DFT results

According to r2SCAN+rVV10, a surface Cl atom (bonded to Si of the adsorbate; 0.1 Å below the adsorbate-free surface's top heavy atom) beside reacted SiCl2 (turned into Cl3Si (with Cl from the slab, on Si)) on Si(100)-(2×1), with one Cl on each dimer atom (coverage 0.85 per nm²) (remark: other products may be lower) has a bond length between surface Cl and adsorbate Si of 2.05 angstrom.
At the r2SCAN+rVV10 level, a Cl atom (bonded to Si; one of 2 alike) of intact adsorbed SiHCl3 on pristine AlN (10$\bar{1}$0) facet (surface coverage 1.08 nm⁻²) (remark: partly dissociated, with a bond stretched by over 18%; at best metastable, as a reacted form is lower) shows a length of the Cl–Si bond of 2.04 angstrom and a height h above the top non-H atom of the adsorbate-free slab of 3.0 angstrom.
According to r2SCAN+rVV10, a Cl atom (bonded to Si) of intact adsorbed SiMe2Cl2 on adsorbate-free Ir(111) (surface coverage 0.98 nm⁻²) (remark: at best metastable, as a reacted form is lower) has a length of the Cl–Si bond of 2.05 angstrom and a height h above the top non-H atom of the adsorbate-free slab of 5.8 angstrom.
According to r2SCAN+rVV10, a Cl atom (bonded to Si of the surface) of reacted WCl6 (split into Cl5W (on Co and Si) and Cl (on Si)) on pristine CoSi$_{2}$(111) terminated by a complete Si–Co–Si triple layer (surface coverage 0.91 nm⁻²) (remark: other products may be lower) has a d(Cl–Si_surf) of 2.08 angstrom and a height h above the top non-H atom of the adsorbate-free slab of 1.9 angstrom.